Relaxed structures from a DFT study of Se on Si's site at the 30° Shockley partial in Si (Fd-3m)

They can include metastable forms and reference structures, such as a clean host or a free molecule. Learned potentials proposed many of the starting structures, and made any amorphous part.

The defect in the dipole's cell (SeSi575, charge +2, net moment 0.1 μB), relaxed in r2SCAN:
576
Lattice="20.5541 -18.8822 0.9265 19.5229 18.8822 -0.7957 0 0 15.3992" pbc="T T T"
Si 11.992 9.027 -0.318
Si 27.567 9.82 -0.27
Si 16.498 5.887 -0.152
Si 25.38 6.673 -0.17
Si 25.361 9.022 -0.184
Si 14.231 9.81 -0.207
Si 14.259 12.179 -0.188
Si 16.55 3.531 -0.083
Si 23.223 3.53 -0.064
Si 23.17 5.883 -0.122
Si 18.723 6.666 -0.123
Si 18.706 9.023 -0.141
Si 20.929 9.805 -0.136
Si 20.94 12.162 -0.11
Si 16.502 12.948 -0.12
Si 23.158 12.949 -0.136
Si 23.196 15.305 -0.07
Si 21.016 2.74 -0.042
Si 16.564 15.305 -0.046
Si 18.805 16.103 -0.024
Si 12.378 -0.41 0.142
Si 18.917 -0.398 0.083
Si 14.551 0.39 0.07
Si 21.124 0.386 0.064
Si 12.422 -2.777 0.266
Si 25.745 -2.753 0.269
Si 28.087 -6.663 0.409
Si 10.288 -6.034 0.433
Si 10.283 -3.726 0.435
Si 30.323 -5.844 0.509
Si 30.334 -3.452 0.471
Si 8.048 -6.728 0.55
Si 5.878 -2.77 0.665
Si 32.602 -2.714 0.828
Si 5.954 -0.39 0.837
Si 3.789 0.412 0.929
Si 39.563 -0.412 1.06
Si 37.376 0.397 1.117
Si 4.066 2.765 1.159
Si 6.334 3.53 1.24
Si 32.832 -0.372 1.26
Si 6.378 5.895 1.319
Si 33.118 3.61 1.432
Si 33.136 5.95 1.48
Si 8.626 6.647 1.519
Si 28.683 6.745 1.634
Si 28.681 9.077 1.641
Si 10.875 9.837 1.58
Si 9.184 -0.623 1.714
Si 10.949 2.695 1.681
Si 30.911 2.882 1.665
Si 13.135 5.878 1.681
Si 26.495 5.905 1.75
Si 15.357 9.028 1.731
Si 13.173 3.516 1.763
Si 26.534 3.552 1.813
Si 19.84 5.881 1.812
Si 15.366 6.666 1.757
Si 22.057 6.664 1.803
Si 22.036 9.018 1.787
Si 17.59 9.805 1.781
Si 24.251 9.8 1.751
Si 24.253 12.15 1.773
Si 17.611 12.163 1.807
Si 19.839 12.949 1.824
Si 17.678 2.745 1.866
Si 24.338 2.748 1.867
Si 19.896 3.526 1.873
Si 19.893 15.306 1.895
Si 22.117 16.105 1.877
Si 15.598 -0.398 2.043
Si 22.25 -0.403 1.996
Si 28.833 -0.384 1.985
Si 11.244 0.369 2.038
Si 17.805 0.392 2.007
Si 24.445 0.394 1.979
Si 17.973 -16.117 2.095
Si 20.195 -15.319 2.074
Si 20.174 -3.537 2.117
Si 15.726 -2.752 2.13
Si 22.391 -2.756 2.127
Si 20.243 -12.961 2.151
Si 15.824 -12.154 2.204
Si 22.472 -12.179 2.167
Si 15.823 -9.805 2.231
Si 22.487 -9.819 2.198
Si 18.039 -9.026 2.193
Si 24.719 -9.042 2.246
Si 18.014 -6.672 2.182
Si 24.706 -6.681 2.226
Si 13.571 -5.902 2.243
Si 20.232 -5.892 2.173
Si 13.527 -3.549 2.193
Si 26.896 -3.532 2.23
Si 26.938 -5.895 2.306
Si 9.169 -2.882 2.325
Si 29.12 -2.712 2.318
Si 30.899 0.617 2.26
Si 29.2 -9.853 2.404
Si 11.386 -9.059 2.35
Si 11.375 -6.721 2.371
Si 31.452 -6.663 2.466
Si 6.941 -5.954 2.494
Si 6.96 -3.616 2.542
Si 33.701 -5.91 2.655
Si 33.752 -3.546 2.73
Si 7.251 0.366 2.694
Si 36.019 -2.778 2.81
Si 2.733 -0.408 2.848
Si 0.549 0.4 2.897
Si 36.303 -0.425 3.026
Si 34.141 0.381 3.099
Si 7.476 2.706 3.15
Si 34.207 2.761 3.301
Si 32.029 6.722 3.423
Si 9.747 3.432 3.537
Si 9.752 5.823 3.478
Si 11.993 9.026 3.532
Si 29.792 3.724 3.552
Si 29.788 6.033 3.55
Si 11.987 6.646 3.579
Si 14.232 9.806 3.645
Si 27.572 9.83 3.588
Si 14.316 2.737 3.73
Si 27.656 2.77 3.728
Si 16.492 5.885 3.701
Si 23.175 5.886 3.729
Si 18.719 6.665 3.73
Si 25.385 6.679 3.682
Si 18.705 9.023 3.711
Si 25.364 9.029 3.668
Si 20.929 9.806 3.715
Si 14.259 12.172 3.663
Si 20.945 12.164 3.741
Si 16.499 12.946 3.733
Si 23.167 12.951 3.714
Si 21.021 2.743 3.809
Si 16.542 3.527 3.77
Si 23.228 3.533 3.788
Si 16.559 15.304 3.807
Si 23.216 15.309 3.778
Si 18.796 16.102 3.831
Si 18.948 -0.395 3.93
Si 25.526 -0.401 3.931
Si 21.151 0.39 3.916
Si 27.699 0.404 3.875
Si 21.285 -16.115 3.992
Si 16.889 -15.312 4.039
Si 23.523 -15.32 4.018
Si 19.055 -2.75 4.032
Si 12.226 -0.426 4.047
Si 14.441 0.388 3.951
Si 16.921 -12.956 4.11
Si 23.579 -12.961 4.095
Si 19.14 -12.17 4.084
Si 19.147 -9.813 4.115
Si 21.371 -9.033 4.12
Si 21.35 -6.676 4.106
Si 16.903 -5.89 4.107
Si 23.576 -5.9 4.136
Si 16.847 -3.538 4.055
Si 23.522 -3.543 4.072
Si 12.416 -2.772 4.123
Si 25.742 -2.748 4.116
Si 25.82 -12.188 4.161
Si 12.51 -9.829 4.244
Si 25.844 -9.82 4.184
Si 14.715 -9.025 4.164
Si 14.693 -6.676 4.157
Si 28.084 -9.042 4.301
Si 28.092 -6.663 4.255
Si 10.243 -5.909 4.291
Si 10.224 -3.549 4.299
Si 30.347 -3.458 4.295
Si 8.041 -6.711 4.407
Si 30.33 -5.846 4.352
Si 5.919 -2.794 4.511
Si 32.633 -2.741 4.646
Si 6.131 -0.431 4.635
Si 3.921 0.391 4.745
Si 30.945 0.615 4.727
Si 39.525 -0.413 4.936
Si 33.001 -0.41 4.985
Si 37.346 0.397 4.989
Si 4.084 2.755 5.002
Si 6.347 3.519 5.075
Si 33.139 3.619 5.241
Si 6.385 5.887 5.161
Si 33.145 5.956 5.32
Si 30.94 2.87 5.374
Si 8.631 6.644 5.365
Si 10.875 9.836 5.429
Si 10.921 2.681 5.546
Si 13.125 5.87 5.535
Si 28.686 6.745 5.499
Si 28.683 9.076 5.502
Si 13.157 3.502 5.618
Si 26.498 5.902 5.601
Si 15.359 6.661 5.61
Si 15.354 9.025 5.585
Si 22.035 9.017 5.638
Si 17.587 9.804 5.632
Si 24.25 9.799 5.603
Si 24.249 12.147 5.63
Si 29.004 -0.355 5.72
Si 17.681 2.746 5.713
Si 24.345 2.746 5.719
Si 19.897 3.528 5.722
Si 26.544 3.548 5.651
Si 19.842 5.882 5.662
Si 22.058 6.664 5.653
Si 17.61 12.164 5.658
Si 19.839 12.951 5.673
Si 19.895 15.309 5.742
Si 22.122 16.107 5.721
Si 17.826 0.394 5.834
Si 24.449 0.393 5.849
Si 17.969 -16.115 5.945
Si 20.192 -15.315 5.929
Si 15.629 -0.399 5.852
Si 22.25 -0.402 5.867
Si 20.242 -12.958 6.002
Si 22.47 -12.172 6.02
Si 15.831 -12.149 6.047
Si 22.489 -9.812 6.049
Si 18.042 -9.023 6.044
Si 18.015 -6.67 6.035
Si 20.233 -5.89 6.025
Si 13.533 -3.553 6.042
Si 20.174 -3.535 5.97
Si 15.731 -2.752 5.972
Si 22.392 -2.755 5.978
Si 11.091 0.35 5.988
Si 15.826 -9.801 6.08
Si 24.723 -9.034 6.097
Si 24.715 -6.671 6.074
Si 13.576 -5.904 6.085
Si 26.95 -5.881 6.15
Si 26.919 -3.513 6.069
Si 29.155 -2.691 6.14
Si 11.387 -9.06 6.171
Si 11.378 -6.724 6.171
Si 29.201 -9.856 6.252
Si 31.448 -6.664 6.315
Si 9.144 -2.872 6.305
Si 6.936 -5.958 6.359
Si 6.944 -3.621 6.427
Si 33.697 -5.916 6.506
Si 33.748 -3.554 6.574
Si 7.093 0.396 6.647
Si 36.007 -2.776 6.661
Si 2.771 -0.405 6.659
Si 0.573 0.397 6.726
Si 36.228 -0.416 6.889
Si 34.054 0.42 6.934
Si 9.143 -0.62 6.959
Si 7.449 2.725 7.02
Si 34.184 2.781 7.138
Si 29.839 3.6 7.348
Si 9.745 5.83 7.332
Si 32.03 6.732 7.261
Si 9.732 3.442 7.394
Si 29.823 5.945 7.375
Si 11.983 6.649 7.431
Si 11.991 9.029 7.383
Si 27.571 9.816 7.445
Si 25.382 6.672 7.529
Si 25.362 9.021 7.518
Si 14.23 9.81 7.498
Si 14.256 12.18 7.517
Si 14.328 2.737 7.577
Si 27.671 2.764 7.569
Si 16.548 3.532 7.618
Si 23.226 3.529 7.635
Si 16.497 5.889 7.55
Si 23.172 5.882 7.58
Si 18.722 6.666 7.579
Si 18.705 9.023 7.561
Si 20.928 9.806 7.566
Si 20.939 12.163 7.593
Si 23.158 12.949 7.567
Si 16.498 12.952 7.583
Si 23.195 15.306 7.633
Si 25.642 -0.394 7.749
Si 27.867 0.416 7.666
Si 21.018 2.74 7.659
Si 16.557 15.312 7.656
Si 18.798 16.105 7.68
Si 21.289 -16.116 7.838
Si 12.377 -0.41 7.842
Si 18.918 -0.397 7.789
Si 14.549 0.39 7.771
Si 21.127 0.386 7.773
Si 16.877 -15.311 7.886
Si 23.529 -15.325 7.86
Si 23.581 -12.964 7.94
Si 19.138 -12.17 7.934
Si 16.84 -3.535 7.907
Si 23.533 -3.535 7.918
Si 19.05 -2.75 7.883
Si 16.918 -12.954 7.958
Si 25.824 -12.195 8.006
Si 19.149 -9.812 7.965
Si 25.845 -9.825 8.032
Si 14.711 -9.027 8.014
Si 21.373 -9.031 7.97
Si 14.684 -6.678 8.009
Si 21.357 -6.673 7.955
Si 16.895 -5.889 7.959
Si 23.584 -5.893 7.983
Si 12.422 -2.778 7.967
Si 25.761 -2.745 7.956
Si 12.496 -9.807 8.091
Si 28.084 -9.045 8.149
Si 28.088 -6.665 8.102
Si 10.288 -6.035 8.136
Si 10.283 -3.726 8.136
Si 30.333 -3.458 8.135
Si 30.324 -5.847 8.201
Si 8.05 -6.732 8.26
Si 5.877 -2.771 8.369
Si 32.612 -2.76 8.49
Si 5.955 -0.39 8.544
Si 3.79 0.411 8.637
Si 32.904 -0.422 8.788
Si 39.533 -0.409 8.778
Si 37.331 0.395 8.831
Si 4.066 2.765 8.861
Si 6.333 3.531 8.941
Si 6.377 5.895 9.019
Si 33.137 3.632 9.091
Si 33.14 5.965 9.163
Si 8.626 6.647 9.219
Si 30.926 0.61 9.283
Si 30.935 2.897 9.284
Si 28.709 6.696 9.328
Si 28.694 9.042 9.345
Si 10.873 9.839 9.281
Si 9.186 -0.623 9.415
Si 10.949 2.695 9.381
Si 13.134 5.88 9.381
Si 26.505 5.897 9.444
Si 15.355 9.03 9.435
Si 13.172 3.517 9.464
Si 26.543 3.545 9.487
Si 19.84 5.881 9.513
Si 15.365 6.668 9.459
Si 22.057 6.664 9.503
Si 22.036 9.017 9.487
Si 17.588 9.807 9.482
Si 24.252 9.799 9.451
Si 24.254 12.149 9.474
Si 17.607 12.167 9.508
Si 19.836 12.951 9.525
Si 17.677 2.744 9.565
Si 24.348 2.742 9.56
Si 19.895 3.526 9.572
Si 19.888 15.309 9.597
Si 22.113 16.106 9.579
Si 15.595 -0.4 9.744
Si 22.282 -0.402 9.691
Si 28.907 -0.403 9.673
Si 11.245 0.369 9.739
Si 17.801 0.391 9.707
Si 24.493 0.389 9.657
Si 17.96 -16.118 9.791
Si 20.188 -15.321 9.775
Si 20.178 -3.535 9.816
Si 15.725 -2.754 9.83
Si 22.397 -2.754 9.822
Si 20.239 -12.963 9.851
Si 22.469 -12.179 9.868
Si 15.83 -12.15 9.897
Si 15.825 -9.802 9.928
Si 22.487 -9.819 9.898
Si 18.041 -9.023 9.892
Si 24.72 -9.042 9.945
Si 18.017 -6.67 9.881
Si 24.709 -6.679 9.924
Si 13.57 -5.906 9.943
Si 20.235 -5.889 9.872
Si 13.526 -3.553 9.893
Si 26.904 -3.531 9.92
Si 11.388 -9.066 10.049
Si 26.943 -5.895 10.001
Si 9.169 -2.882 10.026
Si 29.139 -2.731 10
Si 29.199 -9.852 10.103
Si 11.375 -6.728 10.072
Si 31.445 -6.66 10.165
Si 6.942 -5.955 10.198
Si 6.961 -3.617 10.244
Si 33.691 -5.904 10.361
Si 33.738 -3.534 10.431
Si 7.256 0.368 10.394
Si 36.001 -2.771 10.513
Si 2.722 -0.408 10.553
Si 0.532 0.4 10.603
Si 36.196 -0.409 10.743
Si 33.989 0.428 10.756
Si 7.478 2.707 10.85
Si 34.175 2.785 10.986
Si 32.032 6.704 11.119
Si 9.748 3.434 11.237
Si 29.802 3.615 11.225
Si 9.752 5.825 11.178
Si 11.991 9.029 11.233
Si 29.811 5.957 11.256
Si 11.987 6.648 11.279
Si 14.229 9.813 11.348
Si 27.58 9.813 11.284
Si 14.316 2.737 11.429
Si 27.635 2.776 11.423
Si 16.492 5.884 11.4
Si 23.179 5.882 11.426
Si 18.719 6.664 11.428
Si 25.39 6.673 11.375
Si 18.705 9.022 11.409
Si 25.367 9.024 11.365
Si 20.929 9.806 11.414
Si 14.251 12.183 11.369
Si 20.945 12.164 11.439
Si 16.493 12.953 11.432
Si 23.167 12.951 11.413
Si 27.756 0.426 11.539
Si 21.024 2.74 11.505
Si 16.542 3.526 11.469
Si 23.232 3.528 11.48
Si 16.549 15.313 11.509
Si 23.217 15.309 11.476
Si 18.787 16.105 11.532
Si 18.953 -0.398 11.623
Si 25.571 -0.405 11.622
Si 21.158 0.387 11.604
Si 21.278 -16.115 11.693
Si 16.875 -15.317 11.737
Si 23.519 -15.321 11.718
Si 19.055 -2.752 11.73
Si 12.226 -0.428 11.747
Si 14.439 0.387 11.651
Si 16.911 -12.959 11.809
Si 23.577 -12.961 11.795
Si 19.134 -12.174 11.784
Si 19.144 -9.816 11.815
Si 21.369 -9.035 11.82
Si 21.35 -6.677 11.806
Si 16.901 -5.894 11.807
Si 23.578 -5.899 11.834
Si 16.846 -3.541 11.754
Si 23.524 -3.542 11.77
Si 12.415 -2.773 11.823
Si 25.748 -2.753 11.808
Si 25.819 -12.188 11.861
Si 12.506 -9.842 11.944
Si 25.843 -9.82 11.884
Si 14.712 -9.034 11.864
Si 14.691 -6.683 11.857
Si 28.083 -9.043 12.002
Si 28.087 -6.663 11.955
Si 10.245 -5.913 11.991
Si 10.225 -3.553 11.998
Si 30.323 -3.462 11.995
Si 8.045 -6.723 12.105
Si 30.327 -5.851 12.059
Si 5.919 -2.791 12.209
Si 6.134 -0.429 12.331
Si 32.594 -2.739 12.357
Si 3.926 0.392 12.439
Si 39.484 -0.408 12.632
Si 32.965 -0.401 12.712
Si 37.286 0.402 12.695
Si 4.085 2.756 12.699
Si 6.347 3.521 12.774
Si 6.386 5.889 12.86
Si 33.141 3.595 12.968
Si 33.126 5.945 13.031
Si 8.631 6.646 13.064
Si 10.875 9.839 13.132
Si 10.922 2.681 13.245
Si 30.903 2.955 13.161
Si 13.126 5.869 13.234
Si 28.697 6.711 13.196
Si 28.689 9.052 13.195
Si 13.158 3.502 13.317
Si 26.497 5.901 13.299
Si 15.359 6.66 13.308
Si 22.059 6.663 13.349
Si 15.354 9.024 13.282
Si 22.036 9.016 13.335
Si 17.587 9.804 13.329
Si 24.251 9.797 13.299
Si 24.25 12.146 13.326
Si 17.683 2.744 13.411
Si 24.338 2.743 13.416
Si 19.899 3.526 13.418
Si 26.532 3.55 13.355
Si 19.843 5.881 13.359
Si 17.61 12.164 13.353
Si 19.84 12.951 13.37
Si 19.896 15.309 13.437
Si 22.123 16.108 13.417
Si 15.63 -0.4 13.549
Si 28.79 -0.4 13.502
Si 17.827 0.392 13.528
Si 24.452 0.39 13.533
Si 17.951 -16.115 13.65
Si 20.181 -15.318 13.628
Si 22.252 -0.405 13.554
Se 30.953 0.606 13.586
Si 20.236 -12.96 13.702
Si 22.466 -12.174 13.719
Si 22.486 -9.814 13.749
Si 18.035 -9.031 13.745
Si 18.011 -6.676 13.735
Si 20.229 -5.895 13.724
Si 13.532 -3.556 13.741
Si 20.172 -3.539 13.668
Si 15.73 -2.754 13.671
Si 22.39 -2.758 13.675
Si 11.091 0.35 13.687
Si 15.821 -12.165 13.753
Si 15.817 -9.812 13.781
Si 24.721 -9.035 13.797
Si 24.711 -6.671 13.776
Si 13.575 -5.909 13.785
Si 26.9 -3.515 13.775
Si 11.388 -9.069 13.872
Si 11.378 -6.731 13.87
Si 26.948 -5.885 13.854
Si 29.149 -2.719 13.866
Si 29.201 -9.854 13.953
Si 31.446 -6.66 14.022
Si 9.144 -2.872 14.003
Si 6.935 -5.958 14.051
Si 6.944 -3.621 14.122
Si 33.69 -5.895 14.211
Si 33.729 -3.522 14.299
Si 2.773 -0.405 14.345
Si 7.095 0.397 14.343
Si 36 -2.773 14.369
Si 0.575 0.4 14.407
Si 36.196 -0.413 14.618
Si 9.143 -0.62 14.658
Si 33.999 0.407 14.728
Si 7.45 2.726 14.718
Si 34.175 2.774 14.876
Si 9.745 5.83 15.031
Si 32.025 6.724 14.98
Si 9.733 3.443 15.092
Si 29.809 3.616 15.146
Si 29.81 5.962 15.111
Si 11.984 6.648 15.129
Si 14.33 2.736 15.275
Si 27.636 2.773 15.282
Si 27.754 0.421 15.437
Si 21.289 -16.116 15.534
Si 25.566 -0.405 15.472
Si 16.871 -15.316 15.598
Si 23.529 -15.324 15.556
Si 23.582 -12.964 15.638
Si 19.134 -12.174 15.636
Si 16.84 -3.536 15.606
Si 23.522 -3.543 15.62
Si 19.049 -2.751 15.582
Si 16.911 -12.959 15.665
Si 25.824 -12.194 15.705
Si 19.145 -9.817 15.665
Si 25.844 -9.825 15.732
Si 14.708 -9.031 15.716
Si 21.369 -9.035 15.67
Si 14.682 -6.68 15.709
Si 21.351 -6.678 15.655
Si 16.893 -5.891 15.658
Si 23.577 -5.899 15.685
Si 12.493 -9.812 15.796
Si 28.083 -9.044 15.85
